Computed values

GGA-PBEsol predicts that Mg2Ir3Zn3 [Amm2] has an incompressibility of 158 GPa. rev-vdW-DF2 predicts that Hf2Zr3Se4Te6 [Cm] (remark: doubtful: it includes the strain energy of another functional's geometry) has a heat of formation of -1.07 eV per atom. vdW-DF-cx gives a Ta-on-Ca substitution (TaCa) (14-fold site) in hexagonal Ca5As3 [P63/mcm] (substituted fraction x = 1/20) a DOS within ~0.4 eV of E_F of 0.407 states/eV per atom. r²SCAN gives MnGa2S2Se2 [P1] a maximum spin magnetic moment on a single atom of 4.364 μB. r²SCAN gives a neutral Te-on-Se antisite defect (TeSe) in monoclinic SnGe3SeTe3 [Cm] (supercell of 48 atoms) a calculated maximum gap around the Fermi energy of 0.323 eV and a calculated energy of the lowest unoccupied state relative to the highest occupied state of 0.323 eV. r²SCAN gives hexagonal Ga4Pd2Sc3 [P-6] a heat of formation of -0.84 eV per atom. DD-PBE0 gives Y4Al2O9 [P21/c] a calculated bandgap energy of 6.94 eV. r²SCAN predicts that a vanadium-on-Ti substitution in tetragonal RuTi2 [I4/mmm] (substituted fraction x = 1/18) has a lattice constant a of 3.068 Å, a c-axis length of 9.587 Å, an average bond length at the dopant site (14 nearest neighbors) of 2.861 Å and a relative change in volume per atom of -0.846 %.